Simulation summary

WMo in Cmmm, no. 65, +1.5% isotropic strain within the (010) plane; CHGNet 0.3.0 (machine-learned potential); lowest zone-center optical phonon frequency (negative if imaginary) 60.93 cm-1
fresnoite (Ba2TiSi2O8), -0.75% isotropic strain within the (100) plane; DFT-LDA; E(ε) − E(0) 0.773 meV atom⁻¹; average in-plane stress (tensile positive) -1.071 GPa
RbMg4ScAs4 in P2/m, +3% biaxial strain in the (001) plane, other dimensions held; GGA-PBEsol; theoretical energy band gap 0.47 eV
ZrSe2, freestanding sheet; GGA-PBEsol (remark: without LO-TO splitting); highest phonon wavenumber at q = 0 (without LO–TO splitting) 257 cm-1
Pb2Ge2SeTe3 in Pmmm, no. 47; MACE-MPA-0 (machine-learned potential) (remark: without LO-TO splitting); highest phonon wavenumber at q = 0 (without LO–TO splitting) 153 cm-1
Ge2STe in Cm, +2% biaxial strain in the (001) plane; r2SCAN meta-GGA; b lattice parameter 4.082 Å; lattice parameter c 13.11 Å; theoretical density 4.996 g/cm^3; mean distance to the closest neighbouring atom 2.572 Å; shortest center-to-vertex distance in the Te coordination polyhedron 2.777 Å; longest Te–X distance (X = first-shell neighbor) 3.404 Å
Ag2LiCl2Br in P3m1, +1.5% biaxial strain in the (0001) plane; GGA-PBEsol; conduction-band effective mass 0.29 m_0
SnGeSi2O8 in P1, no. 1, -1.5% isotropic strain within the (001) plane; GGA-PBE; E(ε) − E(0) 2.021 meV atom⁻¹; average in-plane stress (tensile positive) -0.954 GPa